Simulation summary

When one Cu atom on free-standing monolayer 1T-SnS2 with one S vacancy in the upper face is calculated with r2SCAN+rVV10 (remark: not checked against measurements), the through-sheet diffusion barrier from above, starting at the landing site is 1.18 eV and the through-layer migration barrier for an atom landing on the lower face, relative to its landing site is 1.89 eV.
We ran RPBE on r2SCAN+rVV10 geometries on one Au atom adsorbed on a freestanding 1H-MoS2 monolayer bearing one upper-surface V_S, at 2% biaxial tension (remark: not checked against measurements) and found that its through-sheet diffusion barrier from above, starting at the landing site is 5.20 eV and its through-layer migration barrier for an atom landing on the lower face, relative to its landing site is 3.51 eV.
We ran rev-vdW-DF2 on r2SCAN+rVV10 geometries on single Au atom on suspended pristine single-layer h-BN, 4% biaxial tension applied (remark: not checked against measurements) and found that its trans-sheet penetration energy barrier measured from the as-landed position is 7.12 eV.
When Zr adatom on free-standing graphene with a tetravacancy (one C and its three nearest neighbours removed) is calculated with RPBE on r2SCAN+rVV10 geometries (remark: not checked against measurements; leaving the opening costs more), the trans-sheet penetration energy barrier measured from the as-landed position is 0.32 eV.
We ran rev-vdW-DF2 on r2SCAN+rVV10 geometries on single W atom on freestanding pristine monolayer 1H-WS2 (remark: not checked against measurements; a trap on the path costs more to leave; assumes that the spin changes freely) and found that its trans-sheet penetration energy barrier measured from the as-landed position is 1.77 eV.
When lone nickel adatom on suspended monolayer 1H-WS2 with one oxygen dopant replacing an S atom of the upper face is calculated with RPBE on r2SCAN+rVV10 geometries (remark: not checked against measurements), the through-sheet diffusion barrier from above, starting at the landing site is 4.35 eV and the through-layer migration barrier for an atom landing on the lower face, relative to its landing site is 4.89 eV.
We ran RPBE on rev-vdW-DF2 geometries on one Pd atom on free-standing monolayer 1H-TaS2 with one Ta vacancy (remark: not checked against measurements; a trap on the path costs more to leave; leaving the opening costs more) and found that its trans-sheet penetration energy barrier measured from the as-landed position is 0.17 eV.
We ran RPBE on r2SCAN+rVV10 geometries on single Ag atom on freestanding pristine hexagonal bilayer SiO2 (remark: not checked against measurements) and found that its trans-sheet penetration energy barrier measured from the as-landed position is 1.16 eV and its through-sheet diffusion barrier from the deepest site is 0.52 eV.
We ran r2SCAN+rVV10 on an isolated Au atom on suspended graphene with a 555-777 reconstructed double vacancy (remark: not checked against measurements) and found that its trans-sheet penetration energy barrier measured from the as-landed position is 4.74 eV.
We ran RPBE on r2SCAN+rVV10 geometries on one iron atom on an unsupported 1T-phase SnS2 monolayer with one sulfur vacancy on the upper side (remark: not checked against measurements) and found that its through-sheet diffusion barrier from above, starting at the landing site is 0.68 eV, its through-layer migration barrier for an atom landing on the lower face, relative to its landing site is 1.57 eV and its through-sheet diffusion barrier from the deepest site is 1.90 eV.
When single Cs atom on freestanding 1H-WS2 monolayer with an S divacancy formed by removing the top and bottom S atoms of one column is calculated with RPBE on r2SCAN+rVV10 geometries (remark: not checked against measurements), the trans-sheet penetration energy barrier measured from the as-landed position is 11.20 eV.
When single Ru atom on freestanding 1H-MoSe2 monolayer with one Se vacancy in the top Se layer is calculated with HSE06+rVV10 on r2SCAN+rVV10 geometries (remark: not checked against measurements; from below, a trap on the path costs more to leave; assumes that the spin changes freely), the through-sheet diffusion barrier from above, starting at the landing site is 3.32 eV and the through-layer migration barrier for an atom landing on the lower face, relative to its landing site is 0.78 eV.
We ran HSE06+rVV10 on r2SCAN+rVV10 geometries on one Ru atom on free-standing monolayer h-BN with a four-atom hole (one N and its three neighbours) whose 6 rim atoms each carry one H (remark: not checked against measurements; assumes that the spin changes freely) and found that its trans-sheet penetration energy barrier measured from the as-landed position is 0.97 eV.
When one Bi atom on free-standing monolayer 1H-MoS2 with two S vacancies, one in each face and as close as they can be is calculated with rev-vdW-DF2 on r2SCAN+rVV10 geometries (remark: not checked against measurements), the trans-sheet penetration energy barrier measured from the as-landed position is 4.52 eV.
We ran r2SCAN+rVV10 on free-standing monolayer h-BN with a four-atom hole (one N and its three neighbours) whose 6 rim atoms are O-substituted, plus one adsorbed Na atom (remark: not checked against measurements; the atom falls into the opening, which then holds it; leaving the opening costs more) and found that its trans-sheet penetration energy barrier measured from the as-landed position is 0.00 eV.
When one palladium atom on an unsupported, defect-free monolayer of 1T-TiS2 is calculated with RPBE on r2SCAN+rVV10 geometries (remark: not checked against measurements), the trans-sheet penetration energy barrier measured from the as-landed position is 2.27 eV.
When one Ir adatom on freestanding intact graphene with the in-plane lattice expanded by 6% biaxially is calculated with r2SCAN+rVV10 (remark: not checked against measurements), the trans-sheet penetration energy barrier measured from the as-landed position is 2.45 eV.
We ran HSE06+rVV10 on r2SCAN+rVV10 geometries on single Ru atom on freestanding 1H-MoTe2 monolayer with an Te divacancy formed by removing the top and bottom Te atoms of one column (remark: not checked against measurements; assumes that the spin changes freely; leaving the opening costs more) and found that its trans-sheet penetration energy barrier measured from the as-landed position is 0.38 eV.
When one Cs atom on free-standing monolayer h-BN with a single B vacancy whose 3 rim atoms are replaced by O is calculated with RPBE on r2SCAN+rVV10 geometries (remark: not checked against measurements), the trans-sheet penetration energy barrier measured from the as-landed position is 6.78 eV.
We ran HSE06+rVV10 on r2SCAN+rVV10 geometries on Ga adatom on a free-standing GaS monolayer containing a single top-layer S vacancy (remark: not checked against measurements) and found that its through-sheet diffusion barrier from above, starting at the landing site is 2.53 eV, its through-layer migration barrier for an atom landing on the lower face, relative to its landing site is 2.29 eV and its through-sheet diffusion barrier from the deepest site is 2.67 eV.
We ran RPBE on r2SCAN+rVV10 geometries on one Ta atom on free-standing monolayer 1T-HfSe2 with two Se vacancies, one in each face and as close as they can be (remark: not checked against measurements; the empty opening is metastable) and found that its trans-sheet penetration energy barrier measured from the as-landed position is 1.38 eV.
We ran rev-vdW-DF2 on r2SCAN+rVV10 geometries on Sn adatom on free-standing monovacancy graphene (one C atom missing) (remark: not checked against measurements) and found that its trans-sheet penetration energy barrier measured from the as-landed position is 4.59 eV.
When one Co atom on free-standing pristine graphene, at 6% biaxial tension is calculated with RPBE on r2SCAN+rVV10 geometries (remark: not checked against measurements), the trans-sheet penetration energy barrier measured from the as-landed position is 3.00 eV.
When one Rh atom on a free-standing trigonal-prismatic (1H) MoS2 monolayer missing two adjacent S atoms from its upper face is calculated with HSE06+rVV10 on r2SCAN+rVV10 geometries (remark: not checked against measurements), the through-sheet diffusion barrier from above, starting at the landing site is 3.41 eV and the through-layer migration barrier for an atom landing on the lower face, relative to its landing site is 1.73 eV.